First-principles data

compound; symmetry; system; method; theoretical E_gap [eV]; measured
triclinic V2W2O11; P-1, triclinic; -; r2SCAN+D4; 1.42; -
ReB2-type manganese diboride; P6_3/mmc, hexagonal; -; r2SCAN meta-GGA; 0.00; MnB2 (P6/mmm): band gap = 0 eV (a metal, no gap)
PdHf15O32; P1; -; HSE06 hybrid DFT; 3.27; -
triclinic AuZn16Ge8Si8As31; P1, triclinic; -; r2SCANh; 0.94; -
monoclinic LiCuZnTe2; Cm, monoclinic; no spin; HSE06 hybrid DFT; 1.70; -
orthorhombic LiAlW2N4; Pnnm, orthorhombic; -; DD-r2SCANH with spin-orbit coupling; 1.34; -
monoclinic Ca3Al2As4; C2/c, monoclinic; -; HSE06 hybrid DFT; 1.69; -
NaAlO2; Pbca; -; r2SCAN meta-GGA; 4.75; -
cubic Rh4Zr3Te4; P-43m, cubic; -; HSE06 hybrid DFT; 1.39; -
YPt4Al; I4/mmm; -; r2SCAN meta-GGA; 0.00; -
triclinic CaMg7WO4(SO4)7; P1, triclinic; -; r2SCAN0; 7.85; -
monoclinic LiZnGaSi3S3; P2/m, monoclinic; -; HSE06 hybrid DFT; 1.12; -
tetragonal Ag4PbCd2SnS8; P-4, tetragonal; -; HSE06 hybrid DFT; 0.89; -
Ra2ZnTeO6; R-3m; -; DD-r2SCANH with spin-orbit coupling; 4.63; -
chalcopyrite BeSiAs2; -; -; r2SCAN meta-GGA; 1.33; -
Be3SeS2; Pmn21; -; HSE06 hybrid DFT; 3.11; -
β-calcium tetraborate; -; -; an optimally tuned hybrid; 10.52; -
triclinic potassium niobate; P-1, triclinic; -; HSE06 hybrid DFT; 5.14; -
monoclinic Zr2VW2ReO16; Pm, monoclinic; -; r2SCAN+rVV10; 2.46; -
trigonal Bi3SCl7; P3m1, trigonal; -; r2SCAN+D4; 2.85; -
monoclinic Sc2WO6; P2/c, monoclinic; -; r2SCAN meta-GGA; 3.58; -
tetragonal bismuth oxide; P4_2/n, tetragonal; -; an optimally tuned hybrid with spin-orbit coupling; 2.51; Bi2O3 (phase not stated): band gap = 2.8 eV (n-type)
triclinic Zn4GaAl5S12; P1, triclinic; -; HSE06 hybrid DFT; 3.87; -
CaHf(BO3)2; R-3; -; HSE06 hybrid DFT; 6.99; -
rhombohedral ordered Sr2Sn0.5Si0.5; R-3m, rhombohedral; -; HSE06 hybrid DFT; 0.74; -
Al3F11; C2/c; -; HSE06 hybrid DFT; 6.94; -
Ag2MgGeSe4; P-42m; -; r2SCAN+rVV10; 0.20; -
Na2Ba3HgPo2Te2; R-3m; -; HSE06 hybrid DFT; 1.65; -
orthorhombic SrMg2AlN3; Pnnm, orthorhombic; -; DD-RSH-CAM with spin-orbit coupling; 3.60; -
orthorhombic vanadium pentafluoride; Pnma, orthorhombic; -; HSE06 hybrid DFT; 4.78; -
trigonal Sr3SnSe2S2; P3_1, trigonal; -; G0W0 with spin-orbit coupling; 2.20; -
Mg5SeS4; R3m; -; HSE06+D3; 3.52; -